Calculated properties

We ran HSE06 ΔSCF on r2SCAN+rVV10 geometries on a C atom (in C5H8O2; bonded to 3 H and C; one of 2 alike) of reacted acetylacetone (enol) (inserted into a surface Ge-Si bond) on Si0.5Ge0.5(100) with OH and H coadsorbed at the Si and Ge sites, respectively, of every dimer, on alternate sides of the row (surface coverage 0.82 nm⁻²) (remark: not checked against measurements; one random arrangement of the alloy; other products may be lower) and found that its C 1s binding energy shift referenced to gas-phase 2,4-pentanedione (C bonded to 3 H and C), mean over 2 such atoms is -2.22 eV.
We ran ωB97M-V/C-PCM//B3LYP-D4 on the reaction of SiH2(OH)–GeH3 (model compound for SiGe) with HF and the H3O⁺ ion that cleaves the Si–Ge linkage in water (associative reaction path, 1 M etchant as a preformed complex, 3 added explicit waters) (remark: this method missed its lab check; the change with temperature is unreliable; ωB97M-V's barriers for Ge and SiGe are far above those from measured etch rates) and found that its lg(k/s⁻¹) per bond from Eyring theory at 80 °C and c(preassociated etchant) = 1 mol/L is -3.8.
When an O atom (bonded to 1 In, 2 Ga and 1 Zn; 3.51 Å from the defect) at an O vacancy holding one H (charge +1; as H on metal; the missing O was bonded to 1 In and 2 Zn; nearest metals Zn at 1.9 Å, In at 1.9 Å, Zn at 1.9 Å, Ga at 3.5 Å and Ga at 3.7 Å) in amorphous multicomponent oxide with In, Ga and Zn cations in a mole ratio of 1:2:1 is calculated with HSE06 on r2SCAN geometries (remark: such values missed their lab check; a learned potential made the glass; includes a lasting rearrangement of the glass), the oxygen-17 quadrupolar coupling C_Q is -2.21 MHz.
We ran r²SCAN on a Ga atom (bonded to 4 O; 3.76 Å from the defect) at interstitial H (charge +1; as a hydroxyl; nearest metals Ga at 2.4 Å, In at 2.8 Å, Ga at 2.8 Å, In at 3.0 Å and Ga at 3.1 Å) in amorphous In-Ga mixed oxide with a molar In-to-Ga ratio of 1:2 (remark: not checked against measurements; a learned potential made the glass; without the cell's charged background, about 0.2 eV higher per unit of positive charge; with the core hole its sign may differ) and found that its initial-state Ga 1s core-level shift (CLS) from the mean Ga binding energy in the defect-free film is 0.42 eV and its initial-state ΔBE(Ga 1s) vs. the same atom without the defect is 0.01 eV.
When a Cr dopant on a Zn site (Cr(Zn)) in Zn4SeS3 (P-43m) (alloy with ordered site occupancies) is calculated with r²SCAN, the m_loc(Cr), q = 0, PAW-sphere projection is 3.33 μ_B and the m_loc(Cr), q = -1, PAW-sphere projection is 3.70 μ_B.
We ran HSE06 on r2SCAN geometries on InP (space group F-43m) doped with Sn to 1.2×10²¹ cm⁻³ (6.25% substitution of In) (neutral dopants in a periodic supercell, lattice constants fixed at the undoped r2SCAN+rVV10 values, without SOC) (remark: not checked against measurements; unreliable, as the coarse k-mesh may polarize the carriers falsely) and found that its minority-spin VBM minus majority-spin VBM is 0.021 eV and its conduction band edge spin splitting (minority minus majority) is 0.102 eV.
We ran ωB97M-V/SMD//B3LYP-D4 with no outer waters and a literature proton hydration energy on the aqueous equilibrium [La(C2H6O7P2)(H2O)6]⁺ ⇌ [La(C2H5O7P2)(H2O)5] + H2O + H⁺ (ligand, in any protonation state: 1-hydroxyethane-1,1-diphosphonate) (remark: this method missed its lab check; the method's mean absolute error on like measurements is 4.1 log units) and found that its pKa (25 °C) is 4.7 and its ΔG°_rxn(25 °C) is 26.6 kJ/mol.
We ran r²SCAN on an O atom (bonded to 4 Zn; 3.05 Å from the defect) at an O vacancy (charge +2; the missing O was bonded to 4 Zn; nearest metals Zn at 2.2 Å, Zn at 2.2 Å, Zn at 2.3 Å, Zn at 2.6 Å and In at 2.9 Å) in amorphous In-Zn mixed oxide with a molar In-to-Zn ratio of 1:5 (remark: such values missed their lab check; a learned potential made the glass) and found that its oxygen-17 quadrupolar coupling C_Q is 4.31 MHz and its ηQ is 0.21.
We ran r2SCAN + one-dimensional multiphonon theory with HSE06 coupling on a Sn dopant on a Hf site complexed with a C dopant on an O site (Sn(Hf)–C(O)) in monoclinic hafnium oxide (P2_1/c) (O sublattice position coordinated by 3 Hf atoms, mean separation 2.08 Å, total spin magnetization 1 μB (charge state +1), 2 μB (charge state 0)) (remark: one charge is never the lowest (negative U); the spin is unsure; one vibration describes it poorly; from an extrapolated curve; other routes probably dominate; such values missed their lab check badly, and real capture can be far faster) and found that its direct non-radiative multiphonon capture cross-section for electrons at room temperature, defect initially in charge state +1 is 2.7e-20 cm².
When an In atom (bonded to 5 O; 2.72 Å from the defect) at interstitial H (charge -1; as a hydroxyl; nearest metals In at 2.3 Å, Zn at 2.3 Å, Zn at 2.6 Å, In at 2.7 Å and In at 2.8 Å) in amorphous multicomponent oxide with In, Ga and Zn cations in a mole ratio of 3:1:1 is calculated with r²SCAN (remark: such values missed their lab check, which had only other elements; a learned potential made the glass; it may ionize in a larger cell; metals trap two of the electrons, and in HSE06 such forms are almost never as stable as charge +1; the sign means little, as η is near 1), the C_Q(¹¹⁵In) is 218 MHz and the ηQ is 0.94.
When Au on Si's site in 4H-SiC (P63mc) (4H polytype, charge -2, spin 1/2, on the hexagonal site of Si, about Cs symmetry, nucleus: Si with 4 C at 1.84 to 1.90 Å, 3.07 Å from the atom with the most spin, mean of 2 alike) is calculated with DD-PBE0 on HSE06 geometries (remark: rough, as it's sensitive to the k-mesh; the isotropic part lacks core polarization), the isotropic hyperfine interaction with the ²⁹Si nucleus is 16.5 MHz and the ²⁹Si dipolar hyperfine coupling T (A∥ = a_iso + 2T) is -0.61 MHz.
When Ar in an interstitial position (Ar(i)) in tantalum (Im-3m) (argon pressure of 1 bar, provided no compound is formed) is calculated with r²SCAN (remark: not checked against measurements), the log₁₀ solubility of Ar (Ar/host atomic ratio) at 100 °C is -123.4, the log₁₀ solubility of Ar (Ar/host atomic ratio) at 400 °C is -71.3 and the log₁₀ solubility of Ar (Ar/host atomic ratio) at 800 °C is -47.1.
We ran r2SCAN+rVV10//rev-vdW-DF2 on the reaction Ru(acac)2(CO)2* → Ru(acac)2(CO)* + CO* on Al-terminated RuAl(100) precovered with 1.9 acac per nm² (1.61 nm² cell, acac: acetylacetonate) (remark: the same calculation in rev-vdW-DF2 missed its lab check on clean surfaces' barriers; an adsorbed state may be short-lived) and found that its Ea from the adsorbed reactant is 1.21 eV.
We ran PBEsol ΔSCF on r2SCAN+rVV10 geometries on a Zr atom (in Cl3Zr; bonded to 3 Cl, and to 2 O of the surface) of reacted ZrCl4 (split into Cl3HOZr (with OH from the slab, on O) and Cl (on Ge)) on dimerized Ge(100) (2×1) fully covered by OH/H pairs, one per dimer, with the OH groups in line along one side of the row (surface coverage 0.78 nm⁻²) (remark: its lab check passed, but had no case like this; its calibration, in a metal, may not carry over; other products may be lower; less sure, as electrons probably drifted into a level that the hole pulls down; less sure for a transition metal in a compound) and found that its EB(Zr 3d5/2) (adsorbate-free surface E_vac = 0, calibrated to one experimental line) is 186.43 eV.
We ran DLPNO-CCSD(T)/CBS//B3LYP-D4 plus ωB97M-V/SMD solvation on the aqueous cleavage of the Ge-O bond of Ge(OH)3-OSiH3 (a cluster model of SiGe's oxide) by acid hydrolysis with H3O⁺ (1 further explicit water, etchant at 1 mol/L, associative path) (remark: this method missed its lab check; in ωB97M-V/SMD it lies below a neighboring minimum, so is no barrier from that side; with so few waters the separated reactants lie too high, so the etchant seems too reactive) and found that its activation free energy ΔG‡ from the isolated reactants to TS1 at 25 °C (H transfer with formation of the Ge-O bond) is 54.0 kJ/mol and its ΔG of TS2 vs. separated reactants (H transfer, 25 °C) is 55.8 kJ/mol.
We ran rev-vdW-DF2 on the band of the Al-O stretch of O bonded to Al and two Zn (mixed with the skeletal bend at Zn bonded to four O; one mode per cell) at the reacting site before the step O-H* + O-AlCl2* → (O)2AlCl* + HCl (earlier: AlCl3 monomer binds at O-H and loses Cl as HCl) on InGaZnO4 (amorphous, surface OH: 6.9 nm⁻²) (in-plane cell area of 1.2 nm²) (remark: not checked against measurements; one small patch, and a learned potential made the glass; other bonds also changed, which the equation doesn't show) and found that its infrared intensity per cell for polarization perpendicular to the surface is 43 km/mol.
We ran r2SCAN+rVV10 on rev-vdW-DF2 geometries on an ordered monolayer of the alkene C13H24 (Si-H* + R-CH=CH2 → Si-CH2CH2R*, R = undec-10-enyl) on H-passivated Si(111) surface with one H per top-layer Si (remark: not checked against measurements; a small difference, which magnifies errors) and found that its grafting energy per additional molecule between grafting densities of 3.13 and 3.91 nm⁻² (negative = favourable) is -2.8 eV and its grafting energy per additional molecule between grafting densities of 3.91 and 5.21 nm⁻² (negative = favourable) is 0.1 eV.
When an O atom (bonded to 1 In and 3 Zn; 3.81 Å from the defect) at interstitial H (charge -1; as a hydroxyl; nearest metals Zn at 2.3 Å, Zn at 2.6 Å, In at 2.7 Å, In at 2.9 Å and In at 2.9 Å) in amorphous multicomponent oxide with In, Ga and Zn cations in a mole ratio of 5:1:6 is calculated with r²SCAN (remark: such values missed their lab check; a learned potential made the glass; it may ionize in a larger cell; metals trap two of the electrons, and in HSE06 such forms are almost never as stable as charge +1; includes a lasting rearrangement of the glass), the oxygen-17 quadrupolar coupling C_Q is -2.77 MHz and the ηQ is 0.74.
When Mn in an interstitial position (Mn(i)) in cuprite cuprous oxide (chemical potentials referenced to the elemental phases) is calculated with r2SCAN with HSE06 band edges (remark: a lower state may be missing; the guest may have taken a host atom's site; not checked against measurements), the defect formation enthalpy with the Fermi energy at midgap is 0.97 eV and the preferred defect charge q with the electron chemical potential at mid-gap is 1 e.
We ran rev-vdW-DF2 on an ordered monolayer of the carboxylic acid C13H23F3O2 (R-COOH → RCOO* + H*, R = 12,12,12-trifluorododecyl, H* on a surface anion) on clean anatase TiO2(101) surface (remark: this kind of calculation missed its lab check; at one density or more, protons moved, so the layer isn't quite the equation's product) and found that its surface density that minimises the energy per adsorbed molecule (2.58, 3.45 and 3.88 compared) is 3.45 molecules/nm².
When a Si dopant on an Y site complexed with an Al dopant on an Y site (Si(Y)–Al(Y)) in cubic yttrium oxide (Ia-3) (charge 0, spin 1/2, on the Y site with 6 O at a mean 2.28 Å and the Y site with 6 O at a mean 2.28 Å, about C1 symmetry, nucleus: Al with 5 O at 1.84 to 2.08 Å, part of the defect, 5.55 Å from the atom with the most spin) is calculated with DD-PBE0 on HSE06 geometries (remark: this charge is never the stable one; the sign means little, as η is near 1), the ²⁷Al CQ is -8.96 MHz.
When an O atom (bonded to 2 In and 1 Ga; 2.98 Å from the defect) at an O vacancy (charge 0; the missing O was bonded to 3 In and 1 Ga; nearest metals Ga at 1.7 Å, In at 1.9 Å, In at 2.4 Å, In at 2.9 Å and In at 3.5 Å) in amorphous multicomponent oxide with In, Ga and Zn cations in a mole ratio of 10:1:1 is calculated with r²SCAN (remark: such values missed their lab check; a learned potential made the glass; the sign means little, as η is near 1), the oxygen-17 quadrupolar coupling C_Q is -2.97 MHz and the ηQ is 0.93.
When the recoil ejection of Br from the surface of clean Al(110) surface after addition of 17.8 Br/nm² (outermost Br atom with 1 Br-Al bond to the surface, 5.424 eV recoil along the outward surface normal, 0.90 nm² cell, 0 K, single trajectory) is calculated with r2SCAN molecular dynamics, the potential energy change at 168.86 fs is 3.07 eV, the potential energy change at 200.03 fs is 3.19 eV, the potential energy change at 261.52 fs is 2.37 eV and the potential energy change at 292.68 fs is 2.86 eV.
When an O atom (bonded to 2 In, 1 Ga and 1 Zn; to 1 In, 1 Ga and 1 Zn without the defect; 2.97 Å from the defect) at an O vacancy holding one H (charge -1; as H on metal; the missing O was bonded to 1 In, 1 Ga and 1 Zn; nearest metals Ga at 1.8 Å, Zn at 2.5 Å, In at 2.6 Å, Zn at 3.0 Å and In at 3.5 Å) in amorphous multicomponent oxide with In, Ga and Zn cations in a mole ratio of 4:2:3 is calculated with LAK on r2SCAN geometries (remark: such values missed their lab check; a learned potential made the glass; it may ionize in a larger cell; metals trap two of the electrons, and in HSE06 such forms are almost never as stable as charge +1), the oxygen-17 quadrupolar coupling C_Q is 2.38 MHz.